The (010) surface of TaNb2Mo3 [Amm2] (6.4 Å film) was studied in DFT (PBEsol), where its surface energy equals 3.5 J/m2.

orthorhombic FeNiPt5 [Imm2, #44] was studied in DFT (r2SCAN) (remark: doubtful: it includes the strain energy of another functional's geometry), where its energy of mixing from FeNi6 and FePt6 in the Immm structure equals -33.69 meV/atom.

A neutral Co interstitial in Co2Ga3 [P-3m1] (30-atom cell) was studied in DFT (r2SCAN), where its largest shift of a host atom equals 0.147 Å.

Within DFT (r2SCAN), a (100) thin film of MgLa2Ga2 (film thickness ~8 Å, plane indexed on the ordered lattice, Si replacing the outermost Ga atoms) is found to have a work function of 2.4 eV.

Within DFT (r2SCAN), the (11-20) surface of trigonal Mn6CN2 [P-31m, #162] (9.4 Å thin film) is found to have a density of states within about 0.2 eV of the Fermi level of 0.430 states/eV per atom, a spin polarisation near the Fermi level of 7.38 % and a largest spin moment on one atom of 3.465 μB.

The (110) surface of tetragonal Mg2NiAg [P4/mmm, #123] (6.5 Å thin film) was studied in DFT (r2SCAN) (remark: doubtful), where its density of states within about 0.2 eV of the Fermi level equals 0.453 states/eV per atom.

Ru-site Ta (Ta_Ru) in rhombohedral Sr3CoRuO6 [R-3c, #167] (1 out of 4) was studied in hybrid DFT (HSE06) (remark: doubtful), where its theoretical widest gap near the Fermi level equals 0.635 eV and its theoretical gap between filled and empty levels equals 0.375 eV.

A (100) thin film of CsRbCaCl4 (ca. 8 Å thick, outermost calcium exchanged for cadmium) was studied in hybrid DFT (HSE06), where its electron affinity equals 2.4 eV.